Calculated properties

* alpha-SnSe: r2SCAN+rVV10 energy of formation -0.48 eV per atom [observed: formation enthalpy = -88.7 kJ/mol, or -0.45966 eV/atom]
* Cs$_4$CdNi$_3$F$_{12}$ (space group R$\bar{3}$m): r2SCAN+U energy of formation -2.66 eV per atom
* InGaSnO$_5$ (space group P2/m): r2SCAN energy of formation -1.92 eV per atom
* Ag$_4$SeS (space group P4mm): r2SCAN energy of formation -0.11 eV per atom
* alpha-SrCN$_2$ (space group Pnma): r2SCAN energy of formation -0.98 eV per atom [observed: SrCN2 (phase not stated): formation enthalpy = -72.5 kcal/mol (298 K)]
* ZnGeP2 (space group P-4m2): r2SCAN energy of formation -0.26 eV per atom [observed: ZnGeP2 (I-42d): formation enthalpy = -96.7 kJ/mol]
* BaNd$_2$ZnO$_5$ (space group I4/mcm): r2SCAN energy of formation -3.04 eV per atom
* BaAl$_4$O$_7$ (space group C2/c): r2SCAN energy of formation -3.31 eV per atom
* SmZrF$_7$ (space group P2$_1$): r2SCAN energy of formation -4.22 eV per atom
* BaLaO (space group P4/nmm): r2SCAN+rVV10 energy of formation -2.03 eV per atom
* Ba$_3$Y$_2$O$_5$F$_2$ (space group I4/mmm): r2SCAN energy of formation -3.58 eV per atom
* CuFe$_2$(AsO$_4$)$_2$(OH)$_2$ (space group P$\bar{1}$): r2SCAN+U energy of formation -1.41 eV per atom